cubic barium stannate (space group Pm-3m) was studied in PBEsol, where its lattice constant a equals 4.123 Å, its density equals 7.202 g/cm³, its mean distance to the nearest neighbour equals 2.232 Å, its shortest distance from O to its first shell of neighbours equals 2.062 Å and its longest distance from O to its first shell of neighbours equals 2.062 Å. As measured, it has a = 4.117 Å (cubic) and a density of 7.24 g/cm³ (cubic, 298 K).

FeSi-type osmium monosilicide (biaxial ε_∥ = -2%, (111) plane) was studied in PBEsol, where its lowest optical phonon at the zone centre (negative if imaginary) equals 116.2 cm⁻¹.

KLaO2 (space group R-3m) was studied in SevenNet-0+D3(BJ) (machine-learned potential) (remark: without LO-TO splitting), where its top optical phonon equals 410 cm-1.

ScGaO3 (space group R32) (biaxial ε_∥ = -2.4%, (0001) plane) was studied in PBE, where its lowest optical phonon at the zone centre (negative if imaginary) equals 162.9 cm⁻¹.

ordered Hf0.75Ti0.25O2 (space group Immm) (+1.5% uniaxial deformation along [100]) was studied in PBEsol, where its longest distance from Ti to its first shell of neighbours equals 2.002 Å and its mean transverse strain equals -0.484 %.

Within RPBE, a sheet of ordered NbS1.5Te0.5 (remark: doubtful) is found to have a work function of 5.2 eV.

Within PBEsol, Ta3CN2 (space group Amm2) is found to have a volume of 11 Å³/atom.

ScBN2 (space group R3m) (at 1.5 GPa) was studied in PBEsol, where its lattice constant a equals 2.961 Å, its lattice constant c equals 15.37 Å, its density equals 3.577 g/cm³, its mean distance to the nearest neighbour equals 1.696 Å and its mean distance from the B site to its 4 nearest neighbours equals 1.716 Å.